First-principles data

In8As7P (F-43m), at 600 K / r2SCAN+rVV10 / third-order force as a percentage of the second-order force for classical thermal displacements: 25 / percentage share of four-phonon interactions in the scattering of heat-conducting phonons: 40
HfCr3GaSe8 (R3m, #160), 300 K / DFT-r2SCAN / third-order force as a percentage of the second-order force for classical thermal displacements: 17 / percentage share of four-phonon interactions in the scattering of heat-conducting phonons: 4 / percentage of lattice thermal conductivity from wave-like tunnelling: 1
Zr2N2S (P-3m1, #164), 600 K / DFT-r2SCAN / third-order force as a percentage of the second-order force for classical thermal displacements: 18 / percentage share of four-phonon interactions in the scattering of heat-conducting phonons: 9 / percentage of lattice thermal conductivity from wave-like tunnelling: 2
InGaF6 (R-3), at 300 K / DFT-r2SCAN / third-order force as a percentage of the second-order force for classical thermal displacements: 19 / percentage share of four-phonon interactions in the scattering of heat-conducting phonons: 10 / percentage of lattice thermal conductivity from wave-like tunnelling: 5
Ca3PN (Pnma), at 300 K / DFT-r2SCAN / third-order force as a percentage of the second-order force for classical thermal displacements: 16 / percentage share of four-phonon interactions in the scattering of heat-conducting phonons: 10 / percentage of lattice thermal conductivity from wave-like tunnelling: 15
L12 AgCu3, 600 K / DFT-r2SCAN / third-order force as a percentage of the second-order force for classical thermal displacements: 28 / percentage share of four-phonon interactions in the scattering of heat-conducting phonons: 21 / percentage of lattice thermal conductivity from wave-like tunnelling: 14
Al2CaSiO6 (Cc, #9), 600 K / DFT-r2SCAN / third-order force as a percentage of the second-order force for classical thermal displacements: 18 / percentage share of four-phonon interactions in the scattering of heat-conducting phonons: 8 / percentage of lattice thermal conductivity from wave-like tunnelling: 23
spinel MnCr2S4 (Fd-3m), at 600 K / DFT-r2SCAN / third-order force as a percentage of the second-order force for classical thermal displacements: 23 / percentage share of four-phonon interactions in the scattering of heat-conducting phonons: 9 / percentage of lattice thermal conductivity from wave-like tunnelling: 4
TaTi7C8 (Fm-3m, #225), 600 K / DFT-r2SCAN / third-order force as a percentage of the second-order force for classical thermal displacements: 12 / percentage share of four-phonon interactions in the scattering of heat-conducting phonons: 4
TmCrO3 (Pnma), at 600 K / r2SCAN+U / third-order force as a percentage of the second-order force for classical thermal displacements: 19 / percentage share of four-phonon interactions in the scattering of heat-conducting phonons: 17 / percentage of lattice thermal conductivity from wave-like tunnelling: 13
PrB3O6 (C2/c), at 600 K / DFT-r2SCAN / third-order force as a percentage of the second-order force for classical thermal displacements: 17 / percentage share of four-phonon interactions in the scattering of heat-conducting phonons: 17 / percentage of lattice thermal conductivity from wave-like tunnelling: 19
ε-V4Ag2O11, 300 K / DFT-r2SCAN / third-order force as a percentage of the second-order force for classical thermal displacements: 15 / percentage share of four-phonon interactions in the scattering of heat-conducting phonons: 16 / percentage of lattice thermal conductivity from wave-like tunnelling: 34
HfNCl (R-3m), at 300 K / r2SCAN+rVV10 / third-order force as a percentage of the second-order force for classical thermal displacements: 12 / percentage share of four-phonon interactions in the scattering of heat-conducting phonons: 5 / percentage of lattice thermal conductivity from wave-like tunnelling: 1
AlCuGeTe4 (I-4, #82), 600 K / r2SCAN+rVV10 / third-order force as a percentage of the second-order force for classical thermal displacements: 26 / percentage share of four-phonon interactions in the scattering of heat-conducting phonons: 15 / percentage of lattice thermal conductivity from wave-like tunnelling: 3
IrTaSi (F-43m, #216), 300 K / DFT-r2SCAN / third-order force as a percentage of the second-order force for classical thermal displacements: 11 / percentage share of four-phonon interactions in the scattering of heat-conducting phonons: 3 / percentage of lattice thermal conductivity from wave-like tunnelling: 0.00
InGeS3 (C2/m, #12), 300 K / r2SCAN+rVV10 / third-order force as a percentage of the second-order force for classical thermal displacements: 17 / percentage share of four-phonon interactions in the scattering of heat-conducting phonons: 12 / percentage of lattice thermal conductivity from wave-like tunnelling: 5
VYOSe2 (C2/m, #12), 600 K / DFT-r2SCAN / third-order force as a percentage of the second-order force for classical thermal displacements: 24 / percentage share of four-phonon interactions in the scattering of heat-conducting phonons: 15 / percentage of lattice thermal conductivity from wave-like tunnelling: 16
W2AgErO8 (C2/m, #12), 300 K / DFT-r2SCAN / third-order force as a percentage of the second-order force for classical thermal displacements: 14 / percentage share of four-phonon interactions in the scattering of heat-conducting phonons: 13 / percentage of lattice thermal conductivity from wave-like tunnelling: 23
Al2Si2O7 (C2/c, #15), 300 K / DFT-r2SCAN / third-order force as a percentage of the second-order force for classical thermal displacements: 12 / percentage share of four-phonon interactions in the scattering of heat-conducting phonons: 8 / percentage of lattice thermal conductivity from wave-like tunnelling: 3
Ba2GeTe2Se2 (P21/m, #11), 300 K / r2SCAN+rVV10 / third-order force as a percentage of the second-order force for classical thermal displacements: 20 / percentage share of four-phonon interactions in the scattering of heat-conducting phonons: 11 / percentage of lattice thermal conductivity from wave-like tunnelling: 12
CuCsS4 (P212121, #19), 300 K / r2SCAN+rVV10 / third-order force as a percentage of the second-order force for classical thermal displacements: 24 / percentage share of four-phonon interactions in the scattering of heat-conducting phonons: 12 / percentage of lattice thermal conductivity from wave-like tunnelling: 15
Gd2HfO5 (Cmcm), at 300 K / DFT-r2SCAN / third-order force as a percentage of the second-order force for classical thermal displacements: 14 / percentage share of four-phonon interactions in the scattering of heat-conducting phonons: 6 / percentage of lattice thermal conductivity from wave-like tunnelling: 4
Mn2GeSe4 (I-42m), at 300 K / r2SCAN+rVV10 / third-order force as a percentage of the second-order force for classical thermal displacements: 20 / percentage share of four-phonon interactions in the scattering of heat-conducting phonons: 16 / percentage of lattice thermal conductivity from wave-like tunnelling: 2
YbBa2SbO6 (Fm-3m, #225), 600 K / DFT-r2SCAN / third-order force as a percentage of the second-order force for classical thermal displacements: 20 / percentage share of four-phonon interactions in the scattering of heat-conducting phonons: 24 / percentage of lattice thermal conductivity from wave-like tunnelling: 15
InSr2SbO6 (P21/c, #14), 600 K / DFT-r2SCAN / third-order force as a percentage of the second-order force for classical thermal displacements: 21 / percentage share of four-phonon interactions in the scattering of heat-conducting phonons: 17 / percentage of lattice thermal conductivity from wave-like tunnelling: 28
TbRbS2 (R-3m, #166), 600 K / r2SCAN+rVV10 / third-order force as a percentage of the second-order force for classical thermal displacements: 29 / percentage share of four-phonon interactions in the scattering of heat-conducting phonons: 18 / percentage of lattice thermal conductivity from wave-like tunnelling: 5
GaSi23 (Pm-3n), at 300 K / DFT-r2SCAN / third-order force as a percentage of the second-order force for classical thermal displacements: 17 / percentage share of four-phonon interactions in the scattering of heat-conducting phonons: 25 / percentage of lattice thermal conductivity from wave-like tunnelling: 11
Ba3OSe2 (C2/c), at 300 K / r2SCAN+rVV10 / third-order force as a percentage of the second-order force for classical thermal displacements: 21 / percentage share of four-phonon interactions in the scattering of heat-conducting phonons: 15 / percentage of lattice thermal conductivity from wave-like tunnelling: 37
langasite-type ZrGa5La3O14, 600 K / DFT-r2SCAN / third-order force as a percentage of the second-order force for classical thermal displacements: 23 / percentage share of four-phonon interactions in the scattering of heat-conducting phonons: 25 / percentage of lattice thermal conductivity from wave-like tunnelling: 65
Rh2Ta (Pnma, #62), 600 K / DFT-r2SCAN / third-order force as a percentage of the second-order force for classical thermal displacements: 21 / percentage share of four-phonon interactions in the scattering of heat-conducting phonons: 11 / percentage of lattice thermal conductivity from wave-like tunnelling: 15
KSbS2 (C2/c, #15), 300 K / r2SCAN+rVV10 / third-order force as a percentage of the second-order force for classical thermal displacements: 22 / percentage share of four-phonon interactions in the scattering of heat-conducting phonons: 10 / percentage of lattice thermal conductivity from wave-like tunnelling: 10
CuLi2O2 (Immm, #71), 300 K / DFT-r2SCAN / third-order force as a percentage of the second-order force for classical thermal displacements: 20 / percentage share of four-phonon interactions in the scattering of heat-conducting phonons: 6 / percentage of lattice thermal conductivity from wave-like tunnelling: 1